Simulation summary

[r2SCAN meta-GGA] CaCd3O4 (Pm-3m): energy of mixing from CaO and CdO in the Fm-3m structure = -10.93 meV/atom